DFT-r2SCAN predicts that PdIn2 (space group #140) ((100) biaxial strain, ε = +0.8%) has a volume of 21 Å³/atom.
DFT-HSE06 gives WTiNb2C4 (space group #25) (remark: doubtful: it includes the strain energy of another functional's geometry) a formation energy of -0.2 eV/atom.